Simulation summary

[r2SCAN ΔSCF on r2SCAN+rVV10 geometries] HfO2 (amorphous, 6.7 surface OH per nm²), Ti atom (bonded to 4 F, and to 2 O of the surface) of intact adsorbed TiF4, at a coverage of 0.84/nm² (remark: not checked against measurements; one small patch, and a learned potential made the glass; partly dissociated, with a bond stretched by over 18%; a bond of the surface opens; less sure for a transition metal in a compound): initial-state component of the Ti 2p3/2 binding energy shift with respect to Ti coordinated by 4 F atoms in gaseous TiF4 = -1.10 eV
[r2SCAN ΔSCF on r2SCAN+rVV10 geometries] Si0.5Ge0.5(100)-(2×1), with one H on each dimer atom, Ti atom (in C9H21O3Ti; bonded to 3 O, and to Si of the surface) of the adsorbed product of the step Si-H* + Ti(OiPr)4 → Si-Ti(OiPr)3* + iPrOH, coverage 0.82 per nm² (remark: not checked against measurements; one random arrangement of the alloy; the product may have lower forms; less sure for a transition metal in a compound): initial-state part of the Ti 2p3/2 shift (relative to Ti bonded to 4 O in gaseous Ti(OiPr)4) = 0.73 eV
[r2SCAN ΔSCF on r2SCAN+rVV10 geometries] clean GaAs(110) slab, Ti atom (in Cl3Ti; bonded to 3 Cl, and to As of the surface) of the adsorbed product of the step TiCl4 → TiCl3* + Cl*, at a coverage of 0.74/nm² (remark: not checked against measurements; the product may have lower forms; less sure for a transition metal in a compound): initial-state component of the Ti 2p3/2 binding energy shift with respect to Ti coordinated by 4 Cl atoms in gaseous TiCl4 = -0.45 eV
[r2SCAN ΔSCF on r2SCAN+rVV10 geometries] bare MgO(100), Ti atom (in Cl3Ti; bonded to 3 Cl, and to 2 O of the surface) of the adsorbed product of the step TiCl4 → TiCl3* + Cl*, coverage 0.71 per nm² (remark: not checked against measurements; the product may have lower forms; less sure for a transition metal in a compound): initial-state component of the Ti 2p3/2 binding energy shift with respect to Ti coordinated by 4 Cl atoms in gaseous TiCl4 = -1.85 eV